clean W(110) surface, reaction [C2H3O2]* + MoCp2H2 → H* + [C2H3O2]MoH(C5H5)2* (MoCp2H2 = bis(cyclopentadienyl)dihydridomolybdenum) at a full inhibitor layer of acetic acid (bound by AcOH → C2H3O2* + ½ H2; 7.4 per nm²), 1.48 nm² cell, gas at 10 Pa; transition-state theory on rev-vdW-DF2//r2SCAN+rVV10 (remark: not checked against measurements; from a constrained structure, not a true saddle; with estimated vibrations); log10 of the first-order rate constant for reaction of the adsorbed species, in s⁻¹, at 250 °C -75.4
amorphous SiO2 surface bearing 4.1 OH groups per nm², reaction O-H* + (O)2SiCl2* → (O)3SiCl* + HCl (later ligand exchange; following O-H* + SiCl4 → O-SiCl3* + HCl and then O-H* + O-SiCl3* → (O)2SiCl2* + HCl; the grafted Si is bonded to two O of the surface), 1.45 nm² cell; r2SCAN+rVV10 (remark: may be largely strain; one patch of a glass that a learned potential made); Si-O bond length of the newly formed bond in the product 1.64 Å
monoclinic HfO2, interstitial F atom adjacent to Si replacing Hf, charge -1, C1 symmetry, local vibrational mode: the 3rd highest of 4; r2SCAN (remark: its lab check passed, but had no case like this); harmonic frequency 969 cm^-1; harmonic frequency with the defect's ²⁸Si replaced by ³⁰Si 962 cm^-1; harmonic vibrational frequency with ¹⁸O substituted for ¹⁶O at an O site 1.60 Å from the defect Si atom 944 cm^-1
metathesis reaction CuI + Zn(C2H5)2 → Cu(C2H5) + Zn(C2H5)I in the gas phase; collision-limit rate theory on PBE0-D3(BJ)//ωB97X-D3(BJ) (remark: not checked against measurements; no saddle was found, and the real rate may be far lower); log10 k_∞ at 100 °C (upper limit, k_∞ in cm³ molecule⁻¹ s⁻¹) -9.8; log10 k_∞ at 200 °C (upper limit, k_∞ in cm³ molecule⁻¹ s⁻¹) -9.7; log10 k_∞ at 300 °C (upper limit, k_∞ in cm³ molecule⁻¹ s⁻¹) -9.7; log10 k_∞ at 400 °C (upper limit, k_∞ in cm³ molecule⁻¹ s⁻¹) -9.6